Task: estimate the PBEsol on HSE06 geometries result for Si on Al's site next to Zr on Al's site in wurtzite AlN in P63mc (charge 0, spin 1, about C1 symmetry, nucleus: Al with 4 N at 1.89 to 1.94 Å, 2.8 Å from the atom with the most spin) (remark: the isotropic part lacks core polarization).
Answer: isotropic hyperfine parameter a for ²⁷Al 2.68 MHz and ²⁷Al dipolar hyperfine coupling b (A_∥ = a_iso + 2b) 2.00 MHz

Task: estimate the DD-PBE0 on HSE06 geometries result for a substitutional N impurity at the O site paired with a vacancy on the Al sublattice (N(O)–V(Al)) in θ-aluminium oxide in C2/m (charge +1, spin 1/2, on the Al site with 4 O at a mean 1.77 Å and the O site with 3 Al at a mean 1.83 Å, about C1 symmetry, nucleus: Al with 6 O at 1.83 to 2.07 Å, 3.12 Å from the atom with the most spin) (remark: the isotropic part lacks core polarization).
Answer: isotropic hyperfine parameter a for ²⁷Al 14.4 MHz and ²⁷Al dipolar hyperfine coupling b (A_∥ = a_iso + 2b) 2.37 MHz